Compound, Symmetry, System, Theory, Remark, Result
Pr-Ni compound PrNi3, R-3m, (10-11) facet, r²SCAN, -, surface energy 1.55 J/m²
HoAuS2 (holmium gold sulfide), P3m1, -, r2SCAN+rVV10, 4f moments left out, net magnetic moment 0.00 μB per atom